We ran vdW-DF-cx on Sb (Pm-3m) and found that its mean Fermi velocity is 15.88 10⁵ m/s. When NbMoTiVSi4 (Pmm2) (-1.2% biaxial strain in the (010) plane) is calculated with GGA-PBEsol, the volume is 14.2 Å³ per atom. When tetragonal Al4PSb3 (P-4m2, no. 115) (applied [001]–[110] shear of +4.5%) is calculated with GW (G₀W₀@PBE), the calculated smallest direct gap is 1.226 eV. We ran GGA-PBE on rhombohedral RuH3 (R-3c, no. 167) and found that its density of states within about 0.2 eV of the Fermi level is 0.495 states/eV per atom, its spin polarisation near the Fermi level is -9.79 % and its largest spin moment on one atom is 0.326 μB.